Computed values

crystal	space group	functional	remark	result
tetragonal InSbSe$_{2}$	P4/mmm	r2SCAN	doubtful: the cell is unstable against strain in DFT	bulk elastic modulus 60 GPa
tetragonal C$_{2}$HfSi	P$\bar{4}$m2	PET-MAD-S 1.6 (machine-learned potential)	-	lowest zone-center optical phonon frequency (negative if imaginary) 247.5 cm⁻¹